DFT results

compound	case	functional	remark	result
otherwise H-covered Si(110)	band of the Si-C stretch of CH3 bonded to Si (mixed with the wag of SiH2 bonded to C and Si; one mode per cell) at the reacting site before the step SiH2CH3* → SiH* + CH4(g) (at two bonded surface atoms (Si-SiH2CH3 and Si-H)), 1.3 nm² cell	r²SCAN+rVV10	not checked against measurements; this method's intensities are noisy on Si and Ge, and weak ones by twofold or more	infrared intensity I⊥ (per cell, field perpendicular to the surface plane) 21 km/mol
(101) surface of α-cristobalite SiO2 with 4.9 Q³ silanols/nm²	band of the bend of OH bonded to Si (the lower in wavenumber of 2 such; one mode per cell) at the reacting site before the step O-H* + Si(nPr)(OMe)3 → O-Si(nPr)(OMe)2* + MeOH, A_cell = 1.6 nm²	PBEsol	not checked against measurements; rough, from few k-points	infrared band strength per cell, summed over the two in-plane axes 73 km/mol
β-Si3N4(0001) surface terminated with 6.0 NH2 and 6.0 NH per nm²	band of the C-H stretch of CH3 bonded to N (mixed with the symmetric C-H stretch of CH2 bonded to C and N; the 4th highest in wavenumber of 4 such; 2 modes per cell) at the reacting site after the step N-H* + Hf(NEtMe)4 → N-Hf(NEtMe)3* + HNEtMe, A_cell = 1.5 nm²	r²SCAN+rVV10	not checked against measurements; the product may have lower forms	infrared intensity I⊥ (per cell, field perpendicular to the surface plane) 1.1 km/mol
hydroxylated m-HfO2(-111) surface (OH coverage: 2.3 nm⁻² terminal, 2.3 nm⁻² bridging)	band of the rock of CH2 bonded to C and Zn (one mode per cell) at the reacting site after the step O-H* + ZnEt2 → O-ZnEt* + C2H6, A_cell = 1.3 nm²	r²SCAN+rVV10	not checked against measurements; the product may have lower forms	infrared intensity I⊥ (per cell, field perpendicular to the surface plane) 18 km/mol